At the WC level, CsScS2 (P63/mmc) (remark: doubtful: it includes the strain energy of another functional's geometry) shows an energy of formation of -1.98 eV/atom.
According to mBEEF, lithium orthoantimonate (I4/mmm, #139) has an energy of formation of -2.04 eV/atom.
At the DFT (PBEsol) level, SrY2Se4 (P2/m, #10) shows an energy of formation of -1.95 eV/atom.
At the DFT-LDA level, CsTcBr6 (R-3m, #166) shows an energy of formation of -1.14 eV/atom.